DFT results

r2SCAN on HSE06 geometries gives Mg on Ga's site next to Mn on Ga's site in wurtzite GaN (P63mc) (charge -1, spin 2, about Cs symmetry, nucleus: Ga with 4 N at 1.92 to 1.95 Å, 3.21 Å from the atom with the most spin, mean of 2 alike) a ⁶⁹Ga quadrupole coupling constant of -4.10 MHz and a spin density integrated over the atom's Voronoi cell of 0.013 electrons.
PBEsol on HSE06 geometries gives the Si–Ti complex (Si<sub>Ga</sub>–Ti<sub>Ga</sub>) in monoclinic Ga<sub>2</sub>O<sub>3</sub> (charge +1, spin 1/2, on the Ga site with 4 O at a mean 1.84 Å and the Ga site with 6 O at a mean 2.00 Å, about Cs symmetry, nucleus: Ga with 4 O at 1.83 to 1.87 Å, 3.46 Å from the atom with the most spin, mean of 2 alike) a ⁶⁹Ga quadrupole coupling constant of 14.5 MHz and a spin density integrated over the atom's Voronoi cell of 0.001 electrons.